Computed values

LDA (CP2K, unrelaxed, basis: double-ζ polarised, f shell: True, mesh ang: 28, reach ang: 12, transmission mesh ang: 130) predicts that the clean Mo Σ3(111) GB has a specific resistance of 0.801 fΩ m².
r2SCAN (our DFT code, on a learned potential's structure, mesh ang: 28, transmission mesh ang: 180) predicts that a (20-21) grain boundary in Ru with C in hole 1 and C in hole 2 has a specific resistance of 0.866 fΩ m².